1. PbSSeSn (P3m1), (112̄0) face, thickness t = 8.1 Å: WC (remark: doubtful: the cells may differ in a second way, such as a distortion that only some of them made, so their differences needn't come from the stated change) IP 4.42 eV
2. Pb₃Se₂Te (I4/mmm), (110) face, thickness t = 12.5 Å: DFT (PBE) IP 4.35 eV
3. hexagonal BiNa₃ (P6₃/mmc), (0001) face, thickness t = 14.4 Å: WC IP 2.80 eV
4. Sb2S3 (C2/m), sheet, 3 layers: SCAN IP 5.97 eV
5. ordered In₀.₅Al₀.₅N (I4̄2d), (110) face, thickness t = 10.0 Å: DFT-LDA IP 5.65 eV
6. perovskite CdO₃Sn, (001) face, thickness t = 8.3 Å: DFT (PBE) IP 6.59 eV
7. monoclinic InGaO3 (C2/m), (100) surface, 19.1 Å film: DFT (PBEsol) IP 6.69 eV
8. SSeSn (C2/m), nanosheet, 2-layer-thick film: hybrid DFT (HSE06) IP 6.61 eV
9. H₆MgSr₂, (101̄0)-oriented slab, about 9 Å thick, orientation given in the ordered crystal's axes, with bromine in place of the outermost hydrogen: HSE06@PBE IP 5.19 eV
10. rhombohedral In₂O₃, (0001) face, thickness t = 7.2 Å: HSE06@PBE IP 7.90 eV [experimental value: In2O3 (Ia-3): ionisation energy = 8.15 eV]
11. BiGeSbTe₄ (Cm), nanosheet, 1-layer: rev-vdW-DF2 (remark: doubtful) IP 5.41 eV
12. OPb, nanosheet: DFT (r2SCAN) IP 4.75 eV
13. GaAlS3 (C2/m), (100) surface, 7.6 Å film: HSE06@PBE IP 6.72 eV
14. tetragonal O₂Zr, (100) face, thickness t = 3.6 Å: HSE06@PBE IP 7.41 eV
15. brookite TiO2 (Pbca), (010) surface, 13.9 Å film: hybrid DFT (HSE06) IP 8.80 eV [experimental value: TiO2 (anatase, I41/amd): ionisation energy = 7.3 eV (valence band maximum relative to vacuum)]
16. As₃Ga₂In (Imm2), (100) face, thickness t = 6.1 Å: DFT (PBEsol) IP 4.96 eV
17. chalcopyrite As₂MgSn, (110) face, thickness t = 6.5 Å: PBEsol+D3(BJ) IP 5.08 eV
18. ordered Hf₀.₅Zr₀.₅O₂ (P2₁), (100) face, thickness t = 15.1 Å: DFT (PBEsol) IP 7.10 eV
19. ordered CdSe₀.₅Te₀.₅ (R3m), (112̄0) face, thickness t = 11.1 Å: MS2 IP 5.53 eV
20. PbS₄W (I4₁/a), (001) face, thickness t = 15.5 Å: PBEsol0 IP 6.89 eV
21. rock salt PbTe, (110) face, thickness t = 13.6 Å: DFT (PBEsol) IP 4.74 eV [experimental value: PbTe (Fm-3m): ionisation energy = 5 eV (photoemission threshold)]
22. NaS₂Y (R3̄m), (112̄0) face, thickness t = 4.0 Å: HSE06@PBE IP 6.29 eV
23. Zn3SeTe2 (Imm2), (100) surface, 4.2 Å film: DFT (PBEsol) IP 5.50 eV
24. SrAgSF (P4/nmm), (100) surface, 4.0 Å film: DFT (PBEsol) IP 4.62 eV
25. Ca2NBr (R-3m), (11-20) surface, 5.5 Å film: PBE+D4 IP 2.89 eV
26. ordered SnS₀.₅Se₀.₅ (Amm2), nanosheet, 2-layer-thick film: HSE06@PBE (remark: doubtful) IP 4.40 eV
27. ordered Mg₀.₅Zn₀.₅O (R3m), (112̄0) face, thickness t = 9.7 Å: DFT (PBEsol) IP 5.55 eV
28. rutile SnO2 (P42/mnm), (001) surface, 9.6 Å film: PBE+D3 IP 6.56 eV [experimental value: SnO2 (P42/mnm): ionisation energy = 8.6 eV]
29. tolbachite (Cl₂Cu), nanosheet, 3-layer-thick film: PBE+D4 IP 6.99 eV
30. molysite (FeCl3) (R-3), sheet, 3 layers: rVV10 (remark: not the ground state) IP 7.26 eV
31. BiSbSTe2 (R3m), sheet, 1 layer: hybrid DFT (HSE06) (remark: doubtful) IP 6.05 eV
32. ordered Ga₀.₂Al₀.₈P (I4̄), (100) face, thickness t = 13.0 Å: HSE06@PBE IP 5.96 eV